Simulation summary

When Ag₂Ta₂P₃Cl₃ (space group Amm2) is calculated with MACE-MPA-0 (machine-learned potential), the isotropic shear modulus μ (Hill approximation) is 25.24 GPa and the aggregate Young's modulus Y (VRH) is 66.26 GPa. We ran LAK on B2 IrAl (space group Pm-3m) (remark: doubtful) and found that its electronic DOS in a window of about ±0.2 eV centered on the Fermi energy is 0.219 states/eV per atom. We ran PBE on a free-standing 2D crystal of Sb₂Se₂Te (-1.5% biaxial strain in its plane) (remark: without LO-TO splitting) and found that its highest-frequency Γ mode without LO–TO splitting is 198 1/cm. We ran PBEsol on SnGeSe2 (space group Pm) and found that its lowest optical phonon frequency at Γ (imaginary shown as negative) is 51.53 1/cm. When Al₂B₄N₅P (space group Cm) (+1.6% biaxial strain in the (001) plane, other dimensions held) is calculated with rev-vdW-DF2, the computed minimum direct band gap is 1.552 eV. We ran r²SCAN on IrPt2NiSi4 (space group Pm) (remark: doubtful: it includes the strain energy of another functional's geometry) and found that its ΔEf is -0.66 eV per atom. We ran PBEsol on TaSi₂C₃ (space group P3m1) and found that its ΔEf is 0.00 eV per atom. We ran PBE on a free-standing 2D crystal of VAsBr (on the lattice of TaAsBr) and found that its electronic DOS in a window of about ±0.2 eV centered on the Fermi energy is 1.040 states/eV per atom, its spin polarization ratio near the Fermi energy is -18.20 % and its largest single-site spin moment (m_max) is 0.174 μ_B. We ran PBE+D3(BJ) on Mg₂ZnCl₆ (space group C2/m) (-1% biaxial strain in the (001) plane) and found that its lowest optical phonon frequency at Γ (imaginary shown as negative) is 86.95 1/cm, its relative permittivity εr (electronic contribution, averaged over directions) is 3.115 and its long-wavelength refractive index n∞ averaged over polarisation directions is 1.765. We ran PBE on SnSi₂CGe₂ (space group Imm2) (-2.4% biaxial strain in the (010) plane) and found that its average volume per atom is 18.9 A^3/atom. We ran r²SCAN on GaAlP2 (space group P3m1) (+0.8% uniaxial strain along [0001]) and found that its directionally averaged hole effective mass (harmonic mean) is 0.340 m_e. When Mg₄OSe₃ (space group R3m) is calculated with MACE-MPA-0 (machine-learned potential), the average volume per atom is 23.3 A^3/atom.